- C<sub>26</sub>H<sub>48</sub>N<sub>2</sub>O<sub>4</sub> [P-1, No. 2]: r2SCAN+rVV10 CBM effective mass 8.30 m0
- C<sub>13</sub>H<sub>11</sub>N<sub>3</sub>O<sub>2</sub> [Cc, No. 9]: r2SCAN+rVV10 CBM effective mass 8.30 m0
- BaCr4S7 [P21/c]: r²SCAN CBM effective mass 2.50 m0
- NpCu<sub>2</sub>Na<sub>2</sub>Te<sub>4</sub> [P-1, No. 2]: r2SCAN+rVV10 CBM effective mass 4.50 m0